Calculated properties

Within transition-state theory on rev-vdW-DF2//r²SCAN+rVV10, HfCl4 adsorbed on a full inhibitor layer of butylphosphonic acid (bound by BuPO3H2 + OH* → PC4H10O3* + H2O; 4.7 per nm²) on a-Ta2O5 with an OH site density of 4.7 sites/nm² (1.27 nm² of surface per supercell) (remark: not checked against measurements; one patch of a glass that a learned potential made; the slab has a lower form; with estimated vibrations) is found to have a 150 °C rate constant for desorption as the intact molecule, as log10(k/s⁻¹) of 12.6. Within r²SCAN ΔSCF on r²SCAN+rVV10 geometries, a surface O atom (bonded to 3 Hf; 3.2 Å below the adsorbate-free surface's top heavy atom) beside intact adsorbed SiMe2(NMe2)2 on fluorinated monoclinic HfO2(-111), with 18.3 F per nm² (coverage 0.76 per nm²) (remark: its lab check passed, but had no case like this; the surface is metastable, as it has a lower form; a bond of the surface opens) is found to have an O 1s core-level binding energy (CLBE, from the surface's pre-adsorption vacuum level, aligned to one measured peak) of 537.46 eV, an O 1s BE shift from the substrate signal of -0.37 eV, an O 1s XPS shift due to initial-state effects, measured from the substrate's own peak of -0.36 eV and a relaxation contribution to the O 1s chemical shift with respect to the substrate peak of -0.01 eV. atomic Cl adsorbed on Rh(111) precovered with 7.0 Cl per nm² (1.01 nm² cell) was studied in RPBE//rev-vdW-DF2 (remark: the same calculation in rev-vdW-DF2 missed its lab check on clean surfaces), where its ΔE_ads (negative for stable adsorption) equals -1.82 eV and its E_ads − E_ads(clean surface), positive if weaker equals 1.14 eV. Within ωB97M-V/SMD//B3LYP-D4 with 12 explicit outer waters, [Fe(H2O)6]²⁺ + H3SiO4⁻ = [Fe(H3SiO4)(H2O)5]⁺ + H2O (aqueous) (ligand, in any protonation state: silicate) (remark: this method missed its lab check; the method's mean absolute error on like measurements is 1.8 log units) is found to have a base-10 logarithm of the binding constant K at 25 °C of 3.8 and a ΔG°_rxn(25 °C) of -21.6 kJ/mol. Within harmonic transition-state theory on r²SCAN+rVV10//rev-vdW-DF2, CH3C(O)N(a) → CH3CN(a) + O(a) on the Cu(111) facet (remark: the same calculation in rev-vdW-DF2 missed its lab check on barriers) is found to have a log10 kf(200 °C) in s⁻¹ of 1.2, a log10 kf(300 °C) in s⁻¹ of 3.3, a log10 kf(400 °C) in s⁻¹ of 4.8 and a base-10 logarithm of the per-site reverse rate constant in s⁻¹ at 300 °C and unit coverages of 9.4. Within RPBE + defect scattering theory, interstitial C in WSi2 [I4/mmm] (remark: not checked against measurements; only the initial slope, as a whole at.% may add far less; may not be converged with the cell's size; another form has nearly the same energy) is found to have a Δρ0,avg/c in the dilute limit of 54.9 μΩ cm per at.%. Within harmonic transition-state theory on rev-vdW-DF2, Ru(CH2CHCH2)(CH2CHCH)* → Ru(CH2CHCH2)* + CH2CHCH* on Ru(0001) (remark: this method missed its lab check on barriers) is found to have a log10 kf(200 °C) in s⁻¹ of 8.1, a log10 kf(300 °C) in s⁻¹ of 9.1, a log10 kf(400 °C) in s⁻¹ of 9.8 and a base-10 logarithm of the per-site reverse rate constant in s⁻¹ at 300 °C and unit coverages of 9.5. An O atom (neighbours Zn at 2.02 Å (which has 3 O), Zn at 2.03 Å (4 O), In at 2.16 Å (6 O), In at 2.17 Å (6 O); 2.52 Å from the defect) at an O vacancy (charge 0; the missing O was bonded to 1 Ga and 2 Zn; nearest metals Ga at 1.5 Å, Zn at 1.5 Å, Zn at 2.2 Å, Ga at 3.2 Å and Ga at 3.6 Å) in am-InGaZnO4 was studied in LAK with a full core hole on r²SCAN geometries (remark: such values missed their lab check; a learned potential made the glass), where its ΔE_onset (O K-edge XAS, relative to the same atom without the defect) equals 0.08 eV and its shift in the center of gravity of the O K-edge absorption relative to the same atom without the defect equals -0.22 eV.